Computed values

MnCmGeO$_{5}$ (space group P-1, #2) / r²SCAN+U / electron density of states mass: 4.4 m_e / effective density of conduction states at 300 K: 2.3e+20 per cm³ / distance to the next conduction band of its spin: 1.00 eV / distance to the conduction bottom of the other spin: 1.47 eV / hole mass: 3.0 m_e / hole density of states mass: 2.1 m_e
Yb$_{3}$Pd$_{2}$Ga$_{9}$ (space group Immm, #71) / r2SCAN / reflectance (450 nm): 56 % / reflectance (550 nm): 60 % / reflectance (633 nm): 59 % / reflectance (650 nm): 58 %
Heusler Pd$_{2}$HfSn / r2SCAN / unscreened plasma energy of free electrons: 4.34 eV / lowest plasmon: 13.27 eV / sunlight absorbed by an opaque piece: 50 % / daylight through a 10 nm film: 29 % / mean interband ε2 from 800 to 2500 nm: 15
C$_{18}$H$_{17}$Cl$_{2}$NO$_{5}$ (space group P1, #1) / r²SCAN+rVV10 / bulk modulus: 12 GPa
Li$_{5}$RhO$_{4}$ (space group P2/m, #10) / r²SCAN + spin-orbit coupling / valence spin splitting: 0.00 meV / valence spin splitting coefficient α: 0.00 eV Å / conduction spin splitting: 0.00 meV / conduction spin splitting coefficient α: 0.00 eV Å
LaSnSi (space group Cmcm, #63) / r2SCAN / colour CIELAB (L*): 77 / colour CIELAB (a*): 1 / colour CIELAB (b*): 5 / colour CIELAB (C*): 5
ZnSc4Se2S (space group P2/m) / HSE06 / computed band gap: 0.00 eV
SrY$_{2}$Si$_{6}$ (space group P6/mmm, #191) / r2SCAN / mean Bader basin volume (Sr): 17.2 Å³ / mean Bader basin volume (Y): 16.2 Å³ / mean Bader basin volume (Si): 21.9 Å³